Calculated properties

With DFT-r2SCAN, we obtain for the (110) surface of FeCo2Pt3Ni2 (space group P4mm) (7.6 Å film) a WF of 5.00 eV.

Calculations on the (10-10) surface of Y6MnSn2 (space group P-62m) (14.0 Å film) with DFT-r2SCAN yield a mean density of states in a window of roughly ±0.2 eV centred on E_F of 0.668 states/eV per atom, a spin polarisation in the vicinity of the Fermi level of -66.74 % and a maximum site-projected spin moment of 4.099 μ_B.

Calculations on substitutional zinc on the gallium site (site 2 of 3) in gallium aluminum antimonide Ga5AlSb6 (space group #25) (site fraction 1/10) with r2SCAN+D3(BJ)-ATM yield a substitution energy of 0.47 eV.

With r2SCAN+rVV10, we obtain for a neutral cobalt-on-tin antisite in intermetallic CoPt9Sn2 (space group #123) (24-atom simulation cell) (remark: not the ground state; doubtful) a total magnetization of the cell of 10.79 μ_B.